Calculated properties

crystal; space group; system; method; result
Ga₄Al₃N₇; Cm; B incorporated on the Ga sublattice (BGa) (site 4 of 4), 1-in-8 replacement; r2SCAN; "lattice constant a 13.47 angstrom; length of lattice vector b 3.104 angstrom; lattice parameter c 7.580 angstrom; average bond length at the dopant site (4 nearest neighbors) 1.659 angstrom; relative change in mean atomic volume -4.118 %"
GaAl5N4P2; P3m1; -; r2SCAN; "lattice constant a 3.339 angstrom; lattice parameter c 16.52 angstrom"
Cu13Zn3; P-6m2; Ga substituting for Zn (site 1 of 2), 1 in 9; r2SCAN; "lattice constant a 5.104 angstrom; lattice parameter c 8.369 angstrom; average bond length at the dopant site (12 nearest neighbors) 2.565 angstrom; relative change in mean atomic volume 0.149 %"
Y₄Pd₂Ag; R3̄m; Cd incorporated on the Pd sublattice (CdPd), 1-in-8 replacement; r2SCAN; "lattice constant a 5.002 angstrom; lattice parameter c 24.24 angstrom; average bond length at the dopant site (8 nearest neighbors) 3.187 angstrom; relative change in mean atomic volume 1.585 %"
MgRh2PdB; P2/m; Cu substituting for Pd, 1 in 6; r2SCAN; "lattice constant a 4.082 angstrom; length of lattice vector b 4.083 angstrom; lattice parameter c 4.091 angstrom; average bond length at the dopant site (2 nearest neighbors) 1.972 angstrom; relative change in mean atomic volume -0.844 %"
IrPd3; I4/mmm; -; r2SCAN; "lattice constant a 3.906 angstrom; lattice parameter c 7.671 angstrom"
SrSi2-type barium disilicide; -; Cl incorporated on the Si sublattice (ClSi), 1-in-32 replacement; r2SCAN; "lattice constant a 6.785 angstrom; average bond length at the dopant site (3 nearest neighbors) 2.939 angstrom; relative change in mean atomic volume 2.152 %"
chalcopyrite copper aluminum disulfide; -; P incorporated on the Cu sublattice (PCu), 1-in-8 replacement; r2SCAN; "lattice constant a 5.320 angstrom; lattice parameter c 10.58 angstrom; average bond length at the dopant site (4 nearest neighbors) 2.478 angstrom; relative change in mean atomic volume 1.826 %"
Ca6Sn2NS; Fm-3m; Al substituting for Sn, 1 in 8; r2SCAN; "lattice constant a 10.19 angstrom; average bond length at the dopant site (12 nearest neighbors) 3.657 angstrom; relative change in mean atomic volume 0.223 %"
Sb₁₀Se₃; R3̄m; -; r²SCAN+D3(BJ); "lattice constant a 4.225 angstrom; lattice parameter c 73.94 angstrom"
KLi₂As; R3̄m; -; HSE06; "lattice constant a 4.420 angstrom; lattice parameter c 16.82 angstrom; theoretical density 2.240 g cm⁻³; mean nearest-neighbor separation 2.717 angstrom; smallest interatomic separation 2.574 angstrom"
CdSnZnO3; P21/m; Ga substituting for Zn, 1 in 4; r²SCAN+D3(BJ); "lattice constant a 5.254 angstrom; length of lattice vector b 4.273 angstrom; lattice parameter c 7.558 angstrom; average bond length at the dopant site (5 nearest neighbors) 1.951 angstrom; relative change in mean atomic volume 3.908 %"
Rh₂Al₅; P6₃/mmc; Mg incorporated on the Al sublattice (MgAl) (next to 8 Al and 4 Rh), 1-in-20 replacement; r2SCAN; "lattice constant a 7.903 angstrom; lattice parameter c 7.898 angstrom; average bond length at the dopant site (12 nearest neighbors) 2.854 angstrom; relative change in mean atomic volume 0.770 %"
LaBiO₃; R3̄; -; r2SCAN; "lattice constant a 6.318 angstrom; lattice parameter c 14.93 angstrom"
orthorhombic gallium(III) selenide; -; Al incorporated on the Ga sublattice (AlGa), 1-in-18 replacement; r2SCAN; "lattice constant a 3.856 angstrom; length of lattice vector b 11.65 angstrom; lattice parameter c 5.635 angstrom; average bond length at the dopant site (4 nearest neighbors) 2.408 angstrom; relative change in mean atomic volume 0.005 %"
Gd₇O₁₂; R3̄; -; PBEsol; "lattice constant a 10.03 angstrom; lattice parameter c 9.319 angstrom"